Calculated properties

Task: estimate the DD-PBE0 on HSE06 geometries result for Br on O's site in β-Ga2O3 [C2/m] (charge +2, spin 1/2, on the O site with 3 Ga at a mean 1.91 Å, about C1 symmetry, nucleus: Br with 3 Ga at 2.48 to 2.64 Å and 2 O at 2.51 to 2.81 Å, part of the defect, 2.51 Å from the atom with the most spin) (remark: this charge is never the stable one).
Answer: e²qQ/h of ⁷⁹Br 188 MHz and net spin within the atom's Voronoi cell 0.245 electrons